First-principles data

AuGdOSe in P4/nmm by WC → net magnetic moment μ 1.75 μB/atom
Fe5SbAs3 in Imm2, shear strain of +2.25% between the [001] and [100] directions by DFT (PBEsol) → D(E) averaged from about 0.2 eV below to about 0.2 eV above E_F 0.826 states/eV per atom, spin polarization near E_F -24.62 %, maximum local spin moment 1.919 μ_B, total energy per atom referenced to zero strain 1.586 meV per atom, τ_shear 1.653 GPa
Ni7Cr in P4/mmm by HLE17 → net magnetic moment μ 0.87 μB/atom
Al3Cr in I4/mmm, +1% axial strain in the [001] direction by r2SCAN meta-GGA (remark: not the ground state) → calculated band gap E_g 0.00 eV
PtNb2Te6 in C2/m by r2SCAN+D3(BJ) → mass density 8.019 g cm⁻³, average nearest-neighbor distance 2.722 Å, lattice parameter a 14.28 Å, unit cell dimension b 3.714 Å, length of lattice vector c 9.244 Å, lattice parameter β (conventional cell) 104.4 deg
Li2SrO2 in I41/amd by r2SCAN meta-GGA → atomic volume 13.7 Å^3/atom
gallium tantalate in Cmmm by r2SCAN meta-GGA → bulk modulus 219 GPa
Ru3PdCo4 in P-6m2 by DFT-LDA (remark: not the ground state) → net magnetic moment μ 0.64 μB/atom